Computed values

1. Ta8Pd in I4/mmm, (100) surface, 9.6 Å film: DFT-LDA (remark: doubtful: it includes the strain energy of another functional's geometry) surface energy γ 3.71 J/m²
2. TaPt in Pmma, no. 51, (001)-oriented surface, film 9.9 angstroms in thickness: HSE06 hybrid DFT (remark: doubtful: it includes the strain energy of another functional's geometry) surface energy γ 2.50 J/m²
3. PtAg$_{5}$ in P4/mmm, no. 123, (110)-oriented surface, film 8.0 angstroms in thickness: rev-vdW-DF2 (remark: doubtful: it includes the strain energy of another functional's geometry) surface energy γ 1.26 J/m²
4. BaNiGa$_{3}$ in I4mm, no. 107, (100)-oriented surface, film 8.8 angstroms in thickness: GAM (remark: doubtful: it includes the strain energy of another functional's geometry) surface energy γ 0.58 J/m²
5. ordered Mg$_{0.5}$Cd$_{0.5}$Te in Cm, no. 8, (010)-oriented surface, film 6.9 angstroms in thickness: HSE06 hybrid DFT surface energy γ 0.31 J/m²
6. Ni$_{3}$GeSi$_{2}$ in P2$_{1}$/m, no. 11, (100)-oriented surface, film 11.4 angstroms in thickness: r2SCAN meta-GGA surface energy γ 1.60 J/m²
7. half-Heusler MgPdSb, (110)-oriented surface, film 19.9 angstroms in thickness: vdW-DF2 (remark: doubtful: it includes the strain energy of another functional's geometry) surface energy γ 0.65 J/m²
8. Y$_{3}$AsS$_{2}$ in P$\bar{3}$m1, no. 164, (10$\bar{1}$0)-oriented surface, film 13.6 angstroms in thickness: PET-OMAD-S (machine-learned potential) surface energy γ 1.25 J/m²
9. Ti$_{2}$Rh$_{3}$ in I4/mmm, no. 139, (001)-oriented surface, film 22.4 angstroms in thickness: HSE12 (remark: doubtful: it includes the strain energy of another functional's geometry) surface energy γ 1.66 J/m²
10. Fe8Co2Si in C2/m, (100) surface, 13.7 Å film: PET-OMat-S (machine-learned potential) surface energy γ 2.76 J/m²
11. ThCr2Si2-type ErFe₂Ge₂(100), 3.9 Å thin film: SevenNet-l3i5 (machine-learned potential) surface energy γ 1.36 J/m²
12. YInV2O8 in I-4m2, (100) surface, 3.5 Å film: r2SCAN+D3(BJ)-ATM surface energy γ 0.82 J/m²
13. Hf2Ta2C3 in R3m, (11-20) surface, 4.8 Å film: PET-OMAD-S (machine-learned potential) surface energy γ 3.26 J/m²
14. Hg$_{2}$Zn$_{3}$Se$_{4}$Te in Imm2, no. 44, (010)-oriented surface, film 6.3 angstroms in thickness: r2SCAN meta-GGA surface energy γ 0.32 J/m²
15. ZrCuAl in P$\bar{6}$m2, no. 187, (11$\bar{2}$0)-oriented surface, film 8.4 angstroms in thickness: r2SCAN-L (remark: doubtful: it includes the strain energy of another functional's geometry) surface energy γ 1.86 J/m²
16. TlNbOF$_{4}$ in C2, no. 5, (100)-oriented surface, film 9.3 angstroms in thickness: r2SCAN meta-GGA surface energy γ 0.09 J/m²